Within evGW0@r²SCAN, triclinic CaGe2O5 is found to have a calculated widest DOS gap near the Fermi level EF of 5.495 eV and a calculated highest occupied to lowest unoccupied eigenvalue gap of 5.495 eV.
Within DFT-PBEsol, the (110) surface plane of Ga5PtRh4 (No. 123) (8.3 Å slab) is found to have a surface formation energy of 1.49 J/m².
Within DFT-PBEsol, the (100) surface plane of In6Ni4La (No. 121) (10.0 Å slab) is found to have a surface formation energy of 1.47 J/m².
A neutral vacant Ir site (Va_Ir) in PdIr2Ti3 (No. 123) (24-atom supercell, referenced to the pure elements) was studied in SOGGA11, where its formation energy E_f equals 2.15 eV.
Within rSCAN, PbSnCrHf6 (No. 174) (remark: doubtful: it includes the strain energy of another functional's geometry) is found to have a Hf6CrSn2–Hf6CrPb2 mixing energy (P-62m endmembers as reference) of -0.304 meV per atom.
Rh-site Ir (Ir_Rh) in Rh2Mg (No. 227) (1/16 substitution) was studied in r²SCAN+SOC, where its substitution energy equals 0.02 eV.
Within r²SCAN+SOC, the (100) surface plane of InAg2Mg2 (No. 127) (3.8 Å slab) is found to have a WF of 3.86 eV.
Within DFT-PBEsol, a neutral vacant As site (Va_As) (site 2 of 2) in Y8As4PSe3 (No. 166) (32-atom supercell, referenced to the pure elements) is found to have a formation energy E_f of 3.77 eV.
NiCoCa4O6 (No. 12) was studied in rigid-ion Morse (force field) (remark: doubtful: it relaxed to a cell whose proportions differ from the given one's by over 8%), where its vt (polycrystal) equals 3.481 km s⁻¹ and its Debye temperature from elastic wave velocities equals 496.1 K.
Within DFT-PBEsol, the (001) surface plane of Ra2GeO4 (No. 139) (13.3 Å slab) is found to have an ionisation energy of 2.90 eV.
Within SOGGA, Zr-site Hf (Hf_Zr) in CoFeZr4 (No. 97) (1/16 substitution) is found to have an average DOS within approximately ±0.4 eV of the Fermi level of 1.070 states/eV per atom.
The (11-20) surface of CaAuAs (P-6m2) (15.2 Å film) was studied in DFT-HSE06, where its WF equals 3.88 eV.
Within DFT-HSE06, vanadium-site Cr (Cr_V) in VY2O5 (No. 15) (1/4 substitution) is found to have a substitution energy of 2.12 eV.
Within DFT-PBEsol, Rh substituting for Ge in A15 Nb3Ge (Pm-3n) (1 in 8) is found to have an average DOS within approximately ±0.4 eV of the Fermi level of 0.987 states/eV per atom.
Sc-site Ti (Ti_Sc) (8-fold site) in GaZn2PtSc4 (No. 166) (1/16 substitution) was studied in r²SCAN+SOC, where its average DOS within approximately ±0.4 eV of the Fermi level equals 0.516 states/eV per atom.
Within DFT-PBEsol, the (110) surface plane of Pd2Pt2Co (No. 139) (7.6 Å slab) is found to have a calculated bandgap of 0.00 eV.
The (11-20) surface plane of Ni3PdGeSi (No. 156) (4.0 Å slab) was studied in r²SCAN+rVV10, where its calculated bandgap equals 0.00 eV.
In2Ga3Al2P7 (R3m) was studied in PET-OMat-S (machine-learned potential), where its E_f equals -0.40 eV/atom.
Within PBEsol+DMFT, neutral Co on the Fe site (Co_Fe) in Co5IrFe2 (No. 139) (32-site supercell) is found to have a maximum PM-phase persistent d-shell moment of 2.440 Bohr magnetons and a highest instantaneous on-site magnetic moment of the d electrons of 2.706 Bohr magnetons.
Within r²SCAN+rVV10, Se-site I (I_Se) (3-fold site) in antimonselite (antimony selenide) (1/24 substitution) (remark: doubtful: it includes the strain energy of another functional's geometry) is found to have a substitution energy of 0.32 eV.
L12 Ni3Fe (Pm-3m) was studied in AM05, where its average DOS within approximately ±0.4 eV of the Fermi level equals 0.905 states/eV per atom, its DOS spin polarization near EF equals -60.88 % and its largest on-site spin moment equals 2.834 Bohr magnetons. In the lab, it shows an ordered moment of 2.99 μB (Cu3Au type, for Fe, ordered state).
The (10-11) surface plane of GaAg2Ca4 (No. 166) (8.8 Å slab) was studied in DFT-r2SCAN, where its average nearest-neighbour interatomic distance equals 3.041 angstrom, its z_max − z_min of the slab's atomic positions equals 7.673 angstrom and its minimum interatomic distance equals 3.000 angstrom.
Within DFT-r2SCAN, the (100) surface of YCuBi2 (P4/nmm) (4.5 Å film) is found to have an ionisation energy of 4.09 eV.
Cs2Cd2SnTe4 (C2/m) was studied in MS-PBEl (remark: doubtful: it includes the strain energy of another functional's geometry), where its E_f equals -0.67 eV/atom.
Within DFT (LDA), a neutral As vacancy (site 3 of 3) in In4GaAs3Sb2 (Cm) (30-atom cell, from the pure elements) (remark: doubtful: it includes the strain energy of another functional's geometry) is found to have a formation energy E_f of 2.54 eV.
NiAu6Cu5 (Immm) was studied in DFT-PBEsol, where its minimum optical phonon frequency ω_min at the Γ point (imaginary modes negative) equals 68.22 cm-1.
Within HSE12s, a (100) film of AlIr4 (parent-cubic {310} orientation, thickness of about 9 Å, with replacement of the outermost iridium by copper) is found to have a calculated bandgap of 0.00 eV.
Within DFT-r2SCAN, Mg-site Cd (Cd_Mg) (next to 10 Al and 2 Mg) in Al13Mg3 (No. 38) (1/6 substitution) is found to have an average DOS within approximately ±0.4 eV of the Fermi level of 0.324 states/eV per atom.
Within HISS, a neutral He interstitial defect (He_i) in CaK3HP2O8 (No. 12) (30-site supercell) is found to have a calculated widest DOS gap near the Fermi level EF of 7.970 eV and a calculated highest occupied to lowest unoccupied eigenvalue gap of 7.970 eV.
A neutral vacant Se site (Va_Se) (site 2 of 2) in Li2RbCsSe2 (No. 99) (48-atom supercell, referenced to the pure elements) was studied in PET-OMat-S (machine-learned potential), where its formation energy E_f equals 3.98 eV.
A (001) film of NiYMg2 (slab thickness of about 12 Å, surface indexed in the ordered cell) was studied in DFT (LDA), where its average DOS within approximately ±0.2 eV of the Fermi level equals 0.578 states/eV per atom.
PtNiAl3 (P3m1) was studied in r²SCAN+rVV10, where its average DOS within approximately ±0.2 eV of the Fermi level equals 0.191 states/eV per atom.